monoclinic Ti$_6$CN$_3$ (P2$_1$/m); DFT-r2SCAN; worst-axis ρ$_{0λ}$ 33.8 ×10⁻¹⁶ Ω m²
tetragonal MgPd$_6$As (magnesium palladium arsenide) (P4/mmm); DFT-r2SCAN; worst-axis ρ$_{0λ}$ 14.3 ×10⁻¹⁶ Ω m²
orthorhombic Ca-Ni-Ru compound CaNiRu (Imma); DFT-r2SCAN; worst-axis ρ$_{0λ}$ 20.2 ×10⁻¹⁶ Ω m²; degree of spin polarization of the current 28 %
orthorhombic Ca-Hg compound Ca$_3$Hg (Pnma); DFT-r2SCAN; worst-axis ρ$_{0λ}$ 46.2 ×10⁻¹⁶ Ω m²; degree of spin polarization of the current 82 %